First-principles data

At the AFQMC level, Ag1 B1 O2 (C2/c, #15) shows an E<sub>coh</sub> per atom of 5.219 eV/atom.
At the HSE06 level, Co4 Ni1 Pt1 (P6/mmm, #191) (pressure: 12 GPa) shows a net magnetization of 1.53 μB/atom.
According to HISS, Al1 Ir1 Ta1 Ti1 (F-43m, #216) (remark: not the ground state) has a Poisson's ratio (Hill) of 0.258, an aggregate compressional wave velocity V<sub>P</sub> of 5.620 km/s, a S-wave velocity of the polycrystalline material of 3.211 km/s and a Debye temperature from elastic constants of 426.5 K.
According to LDA, Hf1 S3 (P2<sub>1</sub>/m, #11) has a V/N of 19.2 Å^3/atom.